Simulation summary

ωB97M-V//ωB97X-D3(BJ) gives the gas-phase dissociative electron attachment e⁻ + BMe2(CH2SiMe3) → BMe2⁻ + CH2SiMe3 (remark: not checked against measurements) a 0 K thermochemical limit for the reaction of 4.52 eV.

ωB97M-V//ωB97X-D3(BJ) predicts that the gas-phase dissociative ionization e⁻ + SiCl3(NMe2) → SiCl3 + NMe2⁺ (rearranged) + 2 e⁻ (remark: not checked against measurements) has a 0 K thermochemical limit for the reaction of 9.97 eV.

B2GP-PLYP-D3(BJ)//ωB97X-D3(BJ) predicts that the gas-phase dissociative ionization e⁻ + W(CO)4(NMe3) → W(CO)3(NMe3)⁺ + CO + 2 e⁻ (remark: not checked against measurements) has a 0 K thermochemical limit for the reaction of 8.88 eV.

CCSD(T)//ωB97X-D3(BJ) predicts that the gas-phase ion-pair formation e⁻ + SnMe3(OMe) → SnMe3⁺ + OCH3⁻ + e⁻ (remark: not checked against measurements) has a 0 K thermochemical limit for the reaction of 8.45 eV.

ωB97M-V//ωB97X-D3(BJ) predicts that the gas-phase dissociative ionization e⁻ + YH(NEtMe)2 → Y(NEtMe)2 + H⁺ + 2 e⁻ (remark: not checked against measurements) has a 0 K thermochemical limit for the reaction of 16.62 eV.

r²SCAN-D4//ωB97X-D3(BJ) predicts that the gas-phase dissociative ionization e⁻ + YCl2(NHtBu) → YCl2⁺ + NHtBu + 2 e⁻ (remark: not checked against measurements) has a 0 K thermochemical limit for the reaction of 10.46 eV.

CCSD(T)//ωB97X-D3(BJ) predicts that the gas-phase dissociative ionization e⁻ + GeCl3(SMe) → GeCl3⁺ + SMe + 2 e⁻ (remark: not checked against measurements) has a 0 K thermochemical limit for the reaction of 11.57 eV.

CCSD(T)//ωB97X-D3(BJ) predicts that the gas-phase dissociative ionization e⁻ + CoMe(CO)3 → Co(CO)3⁺ + CH3 + 2 e⁻ (remark: not checked against measurements; a large triples correction; a ground state's spin is unsure) has a 0 K thermochemical limit for the reaction of 9.44 eV.

CCSD(T)//ωB97X-D3(BJ) predicts that the gas-phase ion-pair formation e⁻ + SeCl(NHtBu) → SeCl⁻ + NHtBu⁺ (rearranged) + e⁻ (remark: not checked against measurements) has a 0 K thermochemical limit for the reaction of 5.18 eV.

ωB97M-V//ωB97X-D3(BJ) predicts that the gas-phase dissociative ionization e⁻ + CrCp(CO)(NO) → Cr(CO)(NO) + Cp⁺ + 2 e⁻ (remark: not checked against measurements; spin-contaminated) has a 0 K thermochemical limit for the reaction of 11.94 eV.

r²SCAN-D4//ωB97X-D3(BJ) predicts that the gas-phase reaction MoCl5(hmds) + e⁻ → MoCl5⁻ + hmds (hmds: bis(trimethylsilyl)amido) (remark: not checked against measurements; the double hybrid and the other functionals disagree) has a 0 K thermochemical limit for the reaction of -2.48 eV.

CCSD(T)//ωB97X-D3(BJ) predicts that the gas-phase EI fragmentation GeCl3(O2CH) + e⁻ → [GeCl2(O2CH)]⁺ + Cl + 2e⁻ (remark: not checked against measurements) has a 0 K thermochemical limit for the reaction of 11.38 eV.

CCSD(T)//ωB97X-D3(BJ) gives dissociative electron attachment to the pyridine complex SiCl2(C5H5N) in the gas phase yielding SiCl(C5H5N)⁻ and a neutral Cl atom (py: pyridine) (remark: not checked against measurements) a 0 K thermochemical limit for the reaction of 3.16 eV.

CCSD(T)//ωB97X-D3(BJ) gives the gas-phase dissociative electron attachment e⁻ + SeCl(NHtBu) → Se(NHtBu) + Cl⁻ (remark: not checked against measurements) a 0 K thermochemical limit for the reaction of -0.99 eV.

CCSD(T)//ωB97X-D3(BJ) predicts that the gas-phase ion-pair formation e⁻ + ZrH(NHMe)3 → Zr(NHMe)3⁺ + H⁻ + e⁻ (remark: not checked against measurements) has a 0 K thermochemical limit for the reaction of 7.86 eV.

PBE0-D3(BJ)//ωB97X-D3(BJ) gives the gas-phase dissociative ionization e⁻ + MnCp(CO)2(NH3) → MnCp(CO)(NH3) + CO⁺ + 2 e⁻ (remark: not checked against measurements; the double hybrid and the other functionals disagree; a ground state's spin is unsure) a 0 K thermochemical limit for the reaction of 15.54 eV.